With GGA-PBEsol, we obtain for Tl$_{2}$AsBi (No. 122) (+2.4% biaxial strain in the (110) plane, other dimensions held) a density of states within about 0.2 eV of the Fermi level of 0.201 states/eV per atom, an energy relative to the unstrained cell of 9.923 meV/atom and a mean in-plane stress, positive in tension of 1.807 GPa.
With LAK, we obtain for TaIr$_{2}$ (No. 181) an energy of formation of -0.5 eV per atom.